Simulation summary

compound  symmetry  system  method  n_film(354 nm)  k_film(354 nm)
RbTbSe2  R-3m, #166  gap: HSE06, wavelength: 354, period: 100, width: 30, height: 150  r2SCAN with the gap of HSE06, with independent particles  3.08  0.20